DFT results

At the r2SCAN+rVV10//rev-vdW-DF2 level, the reaction Rh(hfac)(CO)2* + O* → Rh(CF3C(O)CC(CF3)O)(CO)2* + OH* on Rh(211) precovered with 5.6 O per nm² (1.78 nm² cell, hfac: hexafluoroacetylacetonate) (remark: the same calculation in rev-vdW-DF2 missed its lab check on clean surfaces' barriers; the layer rearranges into a higher form than its reference, and a lower one may exist; the slab's lower magnetic state isn't used) shows an ETS − EIS, with the reactants adsorbed separately as the initial state of 1.93 eV.
At the optB88-vdW//rev-vdW-DF2 level, the reaction Ir(cod)(Cp)* + O* → Ir(cyclo[CCHCHCHCH])(cod)* + OH* on Ir(211) precovered with 7.7 O per nm² (1.82 nm² cell, cod: 1,5-cyclooctadiene) (remark: the same calculation in rev-vdW-DF2 missed its lab check on clean surfaces' barriers; the barrier may be too low, as DFT didn't follow the whole path) shows an ETS − EIS, with the reactants adsorbed separately as the initial state of 0.77 eV.
According to RPBE//rev-vdW-DF2, Al(CH3)3I_ads + MoO2I_ads → Al(CH3)2I_ads + MoO2(CH3)I_ads over Mo(111) (remark: a pose with a barely broken bond is lower; the path may rise further; only an estimate, as no saddle converged) has an ETS − EIS, with the reactants adsorbed separately as the initial state of 1.22 eV.
According to optB88-vdW//rev-vdW-DF2, the reaction Cu(acac)2* + H* → Cu(acac)* + Hacac* on Al-terminated θ-CuAl2(001) (Hacac: acetylacetone (enol), acac: acetylacetonate) (remark: the same calculation in rev-vdW-DF2 missed its lab check; the surface itself rearranges) has an ETS − EIS, with the reactants adsorbed separately as the initial state of 2.48 eV.
According to r2SCAN+rVV10//rev-vdW-DF2, the reaction Ru(EtCp)(dmpd)* + O* → Ru(dmpd)* + cyclo[C(CH2CH3)CHCH(O)CHCH]* on Ru(10-11) (dmpd: 2,4-dimethylpentadienyl) (remark: the same calculation in rev-vdW-DF2 missed its lab check; only an estimate, as no saddle converged) has an ETS − EIS, with the reactants adsorbed separately as the initial state of 1.48 eV.
According to r2SCAN+rVV10//rev-vdW-DF2, Ni(CH2CHCH2)* + H* → Ni* + CH3CHCH2* on the aluminum-terminated (10-11) surface of Ni2Al3 (remark: the same calculation in rev-vdW-DF2 missed its lab check; the surface itself rearranges; the saddle is only one stage's, and another may be higher; DFT didn't follow the whole path) has an ETS − EIS, with the reactants adsorbed separately as the initial state of 1.61 eV.